orthorhombic LaTaON2 [Fmmm, orthorhombic] by r²SCANh -> magnetic moment per atom 0.00 μ_B/atom
triclinic SbAs3Se6 [P-1, triclinic] by vdW-DF-cx -> magnetic moment per atom 0.00 μ_B/atom
rhombohedral MgZrO3 [R-3, rhombohedral] by r²SCANh -> magnetic moment per atom 0.00 μ_B/atom
trigonal In2As2Te5 [P-3m1, trigonal] by r²SCAN+rVV10 -> magnetic moment per atom 0.00 μ_B/atom